DFT results

| formula | symmetry | system | functional | remark | result |
|---|---|---|---|---|---|
| reaction Ru(MeCp)2* → Ru(MeCp)* + (MeCp)* on Ru(0001) precovered with 7.5 O per nm² | - | 1.59 nm² of surface per periodic cell | rev-vdW-DF2 | this method missed its lab check on clean surfaces' barriers; DFT didn't follow the whole path | activation barrier from the adsorbed reactant 1.92 eV; energy of the transition state relative to the gas-phase reactant 0.54 eV |
| H adatom on Rh(211) precovered with 10.1 H atoms per nm² | - | 1.78 nm² of surface per periodic cell | r²SCAN+rVV10//rev-vdW-DF2 | the same calculation in rev-vdW-DF2 missed its lab check on clean surfaces; the slab's lower magnetic state isn't used | formation energy (against H2(g)) -0.49 eV |
| CoPtO2 | R-3m | - | GGA-PBEsol | not checked against measurements | Fermi surface area summed over both spins 14.9 Å⁻²; mean Fermi velocity 9.05 ×10⁵ m/s; density of states at the Fermi level 0.122 states/(eV atom) |
| amorphous Ga-Zn oxide (Ga:Zn = 5:1) | - | Zn atom (bonded to 4 O; 2.71 Å from the defect) at an O vacancy holding two H (charge 0; as two H on metals; the missing O was bonded to 3 Ga; nearest metals Ga at 1.7 Å, Ga at 1.9 Å, Ga at 2.1 Å, Zn at 2.9 Å and Ga at 3.0 Å) | r²SCAN | not checked against measurements; a learned potential made the glass; with the core hole its sign may differ | initial-state Zn 1s binding-energy shift (relative to its element's mean in the defect-free film) 0.07 eV; initial-state Zn 1s binding-energy shift (relative to the same atom without the defect) 0.01 eV |
| Ga vacancy near the interface between SiO2 and GaN(1-100) | - | 6.3 Å into the GaN from interface 1, at a site bonded to 4 N, Fermi level at the VBM of GaN, against α-Ga | HSE06 | one site in one model; a broken-symmetry spin state; a hybrid's energy for a metal is a doubtful reference; not checked against measurements | formation energy (charge +1) 7.08 eV |
| Si(100)-(2×1), with one H on each dimer atom | - | reaction Si-H* + SiH3(NMe2) → Si-SiH3* + HNMe2 (ligand exchange on a hydrogen-ended surface), 1.18 nm² cell | transition-state theory on HSE06-D3(BJ)//r²SCAN+rVV10 | not checked against measurements | log10 of the rate of crossing the barrier in s⁻¹ (from the gas at 1 Torr, per free site, 100 °C) -6.3; log10 of the rate of crossing the barrier in s⁻¹ (from the gas at 1 Torr, per free site, 200 °C) -4.9; log10 of the rate of crossing the barrier in s⁻¹ (from the gas at 1 Torr, per free site, 300 °C) -3.9; log10 of the rate of crossing the barrier in s⁻¹ (from the gas at 1 Torr, per free site, 400 °C) -3.2; log10 of the rate constant of crossing the barrier in s⁻¹ (from the adsorbed state, 100 °C) -0.9; log10 of the rate constant of crossing the barrier in s⁻¹ (from the adsorbed state, 200 °C) 1.8 |
| adsorbate-free monoclinic ZrO2(001) surface after reconstruction | - | recoil ejection of O from the surface, primary knock-on atom O, 1.62 Å deeper than the outermost atom, 3 O–Zr bonds to the slab, directed along the normal toward vacuum, 1.07 nm² cell, 0 K | r²SCAN molecular dynamics | not checked against measurements; from the kinematics of one elastic head-on hit from behind, so not a sputtering threshold | minimum He ion energy to give the threshold recoil 18.9 eV; minimum Ne ion energy to give the threshold recoil 12.3 eV; minimum Ar ion energy to give the threshold recoil 14.8 eV; minimum Kr ion energy to give the threshold recoil 22.5 eV; minimum Xe ion energy to give the threshold recoil 31.3 eV; minimum electron energy to give the threshold recoil 81.8 keV |
| cyclo-CH2CH2CH2CH2CH2CH2CH2CH2 adsorption structure on Ir(100) | - | - | rev-vdW-DF2 | - | longest C-C bond length within the adsorbate 1.54 Å; C-H bond length within the adsorbate 1.14 Å |
| cubic Y2O3 | Ia-3 | Al on Y's site next to interstitial H, charge 0, spin 1/2, on the Y site with 6 O at a mean 2.28 Å, about C1 symmetry, nucleus: O with 1 H at 1.90 Å and 3 Y at 2.19 to 2.21 Å, 1.9 Å from the atom with the most spin | DD-PBE0 on HSE06 geometries | this charge is never the stable one | isotropic ¹⁷O hyperfine coupling a -69.8 MHz; axial ¹⁷O hyperfine coupling b (A∥ = a + 2b) -42.8 MHz; quadrupole coupling eQVzz/h of ¹⁷O -4.14 MHz; net spin on the atom (in its Voronoi cell) 0.262 electrons |
| beta-Ga2O3 | C2/m | Li on Ga's site next to a vacancy of O, charge +1, spin 1/2, on the Ga site with 4 O at a mean 1.84 Å and the O site with 3 Ga at a mean 1.91 Å, about C1 symmetry, nucleus: Ga with 4 O at 1.83 to 1.86 Å, 3.34 Å from the atom with the most spin | HSE06 | the isotropic part lacks core polarization | isotropic ⁶⁹Ga hyperfine coupling a -16.6 MHz; axial ⁶⁹Ga hyperfine coupling b (A∥ = a + 2b) 0.47 MHz |
| α-Ga2O3 (R-3c) doped with Si on 6.25% of the Ga sites (2.6×10²¹ cm⁻³) | - | neutral dopants in a periodic supercell, undoped r2SCAN lattice parameters, without SOC | HSE06 on r²SCAN geometries | not checked against measurements | number of free electrons per dopant 1; computed band gap of the undoped host 4.616 eV |
| bare hexagonal La2O3(0001) | - | etch step HCl(g) → Cl (on 2 La) + H (on 1 O), with the surface's La-O formed (HCl splitting its H-Cl bond, starting over La and O), 1.20 nm² cell | RPBE//r²SCAN+rVV10 | not checked against measurements | reaction energy (from the separated reactants to the product) -1.21 eV |
| intermediate species in the vapor-phase ligand exchange of Pt(CH2CHCH2)2 with SiCl(CH3)3 producing Pt(CH2CHCH2)Cl and Si(CH2CHCH2)(CH3)3 | - | singlet spin state, its reacting bonds limited to the old platinum–carbon and the new platinum–chlorine | ωB97X-D3(BJ) | - | Pt-C distance (bond that the reaction breaks) 2.07 Å; Pt-C Mayer bond order (bond that the reaction breaks) 1.00; Si-Cl distance (bond that the reaction breaks) 3.24 Å; Si-Cl Mayer bond order (bond that the reaction breaks) 0.07; Pt-Cl distance (bond that the reaction forms) 2.35 Å; Pt-Cl Mayer bond order (bond that the reaction forms) 0.73 |
| second transition state in the aqueous cleavage of the Ti-N bond of Ti(OOH)(OH)2-NHTi(OH)3 (a cluster model of titanium nitride in peroxide) by HO2⁻ (keeping its O-O bond) | - | 3 further explicit waters, etchant at 1 mol/L, a path on which the metal first binds the new group; at this point: H transfer | B3LYP-D4/C-PCM | - | Ti-N distance (bond to the leaving group) 2.158 Å; magnitude of the imaginary frequency 128 cm-1 |
| aqueous conversion of [Mn(C2H5O7P2)(OH)(H2O)3]⁻ (octahedral, quintet, ligand bound by 2 phosphoryl O, protonated at alcohol O and phosphoryl O) to [Mn(C2H6O7P2)(OH)2(H2O)2]⁻ (octahedral, quintet, ligand bound by 2 phosphoryl O, protonated at alcohol O and phosphoryl O ×2) | - | balanced by liquid water; ligand, in any protonation state: 1-hydroxyethane-1,1-diphosphonate | LC-ωPBE-D3(BJ)/SMD//B3LYP-D4 with no outer waters | not checked against measurements | standard Gibbs energy change at 25 °C -3.4 kJ/mol |
| *Mo(NH2)(PF3)4 → *Mo(PF3)4 + *NH2 on β-Mo2N(001) (Mo/N-terminated) | - | - | RPBE//rev-vdW-DF2 | this method puts whole depositions too far uphill | reaction energy (each species adsorbed separately) -0.53 eV |